MnLaCaC2 (space group Pnma) (double counting: fixed, bands: pbesol, kelvin: 600) was studied in PBEsol+DMFT at 600 K with a fixed double counting, paramagnetic, where its DMFT gap in the paramagnetic phase equals 0.0 eV, its DMFT quasiparticle mass enhancement m*/mb equals 1.34, its DMFT Sommerfeld coefficient Cel/T per formula unit equals 12.8 mJ/(mol K²), its largest long-lived local moment of the paramagnet along a single axis from dynamical mean-field theory equals 0.44 Bohr magnetons and its largest instantaneous local magnetic moment along one axis from DMFT equals 1.86 Bohr magnetons.